DFT results

formula; space group; functional; calculated SOC-corrected minimum direct gap [eV]
monoclinic Tl₃Na₂CsCl₆; #12; r2SCAN+rVV10; 3.35